DFT results

| compound | symmetry | theory | result |
|---|---|---|---|
| Y$_{8}$C$_{3}$O | No. 166 | r2SCAN+rVV10 | reflectivity (450 nm) 29 %; reflectivity (550 nm) 31 %; reflectivity (633 nm) 38 %; reflectivity (650 nm) 40 % |
| BaLaRh$_{2}$In$_{4}$ | No. 38 | r2SCAN meta-GGA | unsigned quadrupole coupling constant (QCC) of La 31.6 MHz; La NQR frequency ν$_{NQR}$ (highest line) 6.67 MHz |
| ZrAsO$_{4}$ | No. 8 | r2SCAN meta-GGA | elastic constant C$_{46}$ -11.0 GPa |
| Mn$_{2}$Fe$_{3}$V(PO$_{4}$)$_{6}$ | No. 146 | r2SCAN+U | Mn 3d orbital occupancy per atom 5.1; occupied Mn 3d band center relative to the valence band maximum -2.12 eV; Fe 3d orbital occupancy per atom 5.6; occupied Fe 3d band center relative to the valence band maximum -6.18 eV; V 3d orbital occupancy per atom 2.8; occupied V 3d band center relative to the valence band maximum -5.01 eV |